Q: What does r²SCAN give for the B–As complex (B<sub>Ga</sub>–As<sub>Ga</sub>) in zinc-blende gallium arsenide (charge +2, atom: As with 4 As at 2.47 to 2.55 Å, part of the defect)?
A: The QTAIM atomic charge of As in the ground state is 0.06 e.